Within r2SCAN+rVV10, the reaction SiH3CH3(g) → SiH2CH3* + H* (dissociative adsorption) at the two atoms of one dimer (bare Ge and bare Ge) on clean Si₀.₅Ge₀.₅(001)-(2×1) at the in-plane lattice constant of Si (−2.0% strain) (2.36 nm² cell) (remark: one random arrangement of the alloy) is found to have a length of the new Si-Ge bond in the product of 2.37 Å and a length of the new H-Ge bond in the product of 1.54 Å.